We ran GGA-PBEsol on the band of the bend of OH bonded to Si (mixed with the Si-O stretch of OH bonded to Si; motion of the slab's own bonds; the lower in wavenumber of 2 such; one mode per cell) at the reacting site before the step O-SiMe3* + SiCl4 → O-SiCl3* + SiMe3Cl (earlier: SiMe3(NMe2) binds at O-H and loses NMe2 as HNMe2) on α-cristobalite SiO2(101) with a single-silanol density of 4.9 nm⁻² (1.6 nm² surface cell) (remark: not checked against measurements; rough, from few k-points) and found that its total in-plane IR intensity per cell (both components added) is 44 km/mol.